Computed values

Formula	Space group	Theory	Mean nearest-neighbour (NN) distance of barium for a coordination number of 12 [Å]	Mean nearest-neighbour (NN) distance of strontium for a coordination number of 12 [Å]
monoclinic Ba2SrAu2Zn2As4	#12	PBEsol	3.420	3.394
monoclinic BaSr3Pt4Te4	#12	r²SCAN	3.509	3.450
monoclinic Ba3Sr3Au4Zn4As8	#12	PBEsol	3.400	3.386